DFT results

hybrid DFT (HSE06) predicts that an Al atom (bonded to 5 O at 1.86 to 2.02 Å; 2.9 Å from the defect's centre; 4.3 Å into the amorphous Al2O3 from the interface at the C face (000-1) of 4H-SiC) at an O vacancy (charge +2; 5.3 Å into the amorphous Al2O3 from the interface at the C face (000-1) of 4H-SiC) in a stack of Al2O3 on 4H-SiC(0001) (remark: one small model of the interface; includes a wider rearrangement of the stack) has an IAO atomic charge of aluminum in the electronic ground state of 1.33 e.